Simulation summary

At the r2SCAN + spin-orbit coupling level, CoPdSc$_{2}$ in Fm-3m, #225 shows a magnetic anisotropy constant of -0.22 MJ/m³ and a magnetic anisotropy energy of -0.092 meV per magnetic atom.
According to r²SCAN, BaRhAsO6 in P312 has a formation energy of -1.62 eV/atom.
According to r²SCAN, As$_{2}$Ni$_{4}$Tb in P4$_{2}$/mnm, #136 has a band centre from the Fermi level (filled shells, As 4p) of -4.74 eV.
According to r2SCAN+U, K$_{3}$Nb$_{2}$O$_{9}$Pu in P-3m1, #164 has a formation energy of -2.81 eV/atom.
At the r2SCAN+rVV10 level, Sr3SbSe4 in I4/mmm shows a unscreened plasma energy of free electrons of 4.17 eV, a least unscreened plasma energy over polarisations of 0.14 eV, a lowest plasmon of 2.16 eV, a width of clear window above plasmon of 0.78 eV, a sunlight absorbed by an opaque piece of 48 % and a daylight through a 10 nm film of 94 %.
At the r2SCAN+rVV10 level, CsTl2TeSe in P21/m shows a mean Bader basin volume (Cs) of 39.9 Å³, a mean Bader basin volume (Tl) of 31.0 Å³, a mean Bader basin volume (Te) of 47.5 Å³ and a mean Bader basin volume (Se) of 39.6 Å³.
At the r²SCAN level, Al$_{5}$CuFe$_{4}$ in P4/mmm, #123 shows a largest spin moment within a sphere of 2.12 μB.
At the r²SCAN level, CuHfTiS4 in Imma shows a mean Bader basin volume (Cu) of 13.7 Å³, a mean Bader basin volume (Hf) of 12.2 Å³, a mean Bader basin volume (Ti) of 9.6 Å³ and a mean Bader basin volume (S) of 24.2 Å³.
According to r²SCAN, NbPdRu in C2/m, #12 has a states at the Fermi level per eV per atom of its element (Nb 4d) of 0.58, a states at the Fermi level per eV per atom of its element (Ru 4d) of 0.44 and a states at the Fermi level per eV per atom of its element (Pd 4d) of 0.28.
At the r2SCAN+U level, CrH$_{2}$O$_{10}$P$_{3}$ in P2$_{1}$/c, #14 shows an effective density of valence states at 300 K of 6.3e+20 per cm³, a distance to the next valence band of its spin of 0.00 eV and a distance to the valence top of the other spin of 1.06 eV.
At the r²SCAN level, Ba$_{2}$IrPdZn$_{6}$ in Fm-3m, #225 shows a highest NQR line (Zn) of 12.2 MHz.
According to r²SCAN, Co$_{4}$HfIr in F-43m, #216 has an electrons per atom (filled shells, Hf 5d) of 3.3, a band centre from the Fermi level (filled shells, Hf 5d) of -3.09 eV, an electrons per atom (filled shells, Co 3d) of 7.7, a band centre from the Fermi level (filled shells, Co 3d) of -3.02 eV, an electrons per atom (filled shells, Ir 5d) of 8.0 and a band centre from the Fermi level (filled shells, Ir 5d) of -3.12 eV.
According to r²SCAN, AgIn$_{3}$Sc$_{2}$ in Pmm2, #25 has a mean Bader charge (Sc) of 1.36 e, a mean Bader charge (Ag) of -0.76 e and a mean Bader charge (In) of -0.65 e.
According to r²SCAN, CuNi$_{4}$P$_{3}$Y$_{2}$ in P-4m2, #115 has a nearest neighbours (Ni–P) of 2.21 Å, a nearest neighbours (Ni–Cu) of 2.29 Å and a nearest neighbours (Y–P) of 2.96 Å.
According to r²SCAN, CaGe$_{2}$Pt$_{4}$ in P4$_{2}$/mnm, #136 has a field gradient Vzz (Ca) of 1.83 ×10²¹ V/m², a field gradient's asymmetry (Ca) of 0.40, a quadrupole coupling size (Ca) of 1.81 MHz, a highest NQR line (Ca) of 0.381 MHz, a field gradient Vzz (Ge) of 5.85 ×10²¹ V/m² and a field gradient's asymmetry (Ge) of 0.24.
According to r²SCAN, CoNi6Pd in P4/mmm has a states at the Fermi level of 0.95 per eV per atom.
According to r²SCAN, AuPd$_{4}$Sb$_{3}$Sr$_{2}$ in P-4m2, #115 has an interband ε2 (3 eV) of 6.5 and an interband ε2 (5 eV) of 6.3.
At the r²SCAN level, Au$_{3}$Hf$_{2}$Pd$_{4}$ in C2/m, #12 shows a states at Fermi level with spin-orbit coupling of 0.39 per eV per atom.
At the r²SCAN level, Ga$_{3}$YZn in I4mm, #107 shows a density of 6.54 g/cm³.
At the r²SCAN level, Al1 Bi3 Hf2 in P-4m2 shows a quadrupole coupling size (Al) of 13.4 MHz and a highest NQR line (Al) of 4.03 MHz.
At the r²SCAN level, Fe$_{6}$Ge$_{4}$Zr in R-3m, #166 shows a bulk modulus of 148 GPa.
According to r2SCAN shifted to the HSE06 gap, F$_{6}$Li$_{2}$Nb in P-31m, #162 has a refractive index at 589 nm (across c) of 1.57 and a refractive index at 589 nm (along c) of 1.56.
According to r²SCAN, NiRhPd in Cm has a states at the Fermi level of 1.04 per eV per atom.
According to r²SCAN, Sc$_{4}$Zn$_{11}$Zr$_{9}$ in Cmmm, #65 has a net magnetic moment of 0.00 μB/atom.